## tetragonal Al₃Ga₃Mn₄Ru₂ (I4/mmm, tetragonal)
r2SCAN+rVV10 results
remark: doubtful: the cell and its end members may not have kept one structure
E_mix (ref. Mn₂RuAl₃ and Mn₂RuGa₃, both P4/mmm): 4.804 meV/atom